Within r²SCAN+rVV10, Rb3Ac2PuSe6 (C2/m) is found to have an electron effective mass along b of 12 m_0 and an electron effective mass at 5° from the a axis of 42 m_0.
Within r²SCAN+rVV10, triclinic C12H18N8O6 (P-1) is found to have a shortest H–N distance of 1.02 Å, a shortest C–H distance of 1.08 Å, a shortest O–N distance of 1.24 Å and a shortest C–N distance of 1.32 Å.
Cs2KVI6 (C2/m) was studied in r²SCAN+U+rVV10, where its electron effective mass along b equals 4.8 m_0, its electron effective mass at 11° from the a axis equals 9.2 m_0 and its electron effective mass at 11° from c* equals 28 m_0.
tetragonal In2ZnPd3 (P4/mmm) was studied in DFT-r2SCAN (remark: metallic, and in good metals electrons carry most of the heat), where its electron thermal conductivity ke at 300 K (WF law) equals 69 W/m-K, its Pugh's ratio B/G equals 3.94, its longitudinal sound velocity equals 4.26 km s⁻¹, its shear sound velocity equals 1.86 km s⁻¹, its mean sound velocity vm equals 2.10 km s⁻¹, its Debye temperature equals 246 K and its minimum lattice thermal conductivity equals 0.69 W/m-K.
monoclinic SnIrLa2 (P2_1/m) was studied in DFT-r2SCAN, where its mean La Bader volume equals 24.5 Å3, its mean Ir Bader volume equals 30.9 Å3 and its mean Sn Bader volume equals 35.8 Å3.
hexagonal In2FeHf6 (P-62m) was studied in DFT-r2SCAN, where its calculated band-gap energy equals 0.0 eV.
Within DFT-r2SCAN, monoclinic AlV (P2_1/m) is found to have a magnetic moment per atom of 0.0 μ_B/atom.
Within DFT-r2SCAN, rhombohedral PtSr3O6 (R-3) is found to have a Pugh's ratio B/G of 3.29, a longitudinal sound velocity of 4.85 km s⁻¹, a shear sound velocity of 2.25 km s⁻¹, a mean sound velocity vm of 2.54 km s⁻¹, a Debye temperature of 300 K and a minimum lattice thermal conductivity of 0.82 W/m-K.